Ge(100)-(2×1), with one OH and one H on each dimer, and every OH on the same side of the row, Mg atom (in C5H5Mg; bonded to 5 C, and to 2 O of the surface) of the adsorbed product of the step O-H* + MgCp2 → O-Mg(C5H5)* + CpH, coverage 0.78 per nm² by r2SCAN ΔSCF on r2SCAN+rVV10 geometries (remark: its lab check passed, but had no case like this; its calibration, in a metal, may not carry over; the product may have lower forms) -> binding energy E$_{b}$ of the magnesium 2p3/2 level with respect to the vacuum level of the surface without adsorbates (calibrated to one measured line) 55.09 eV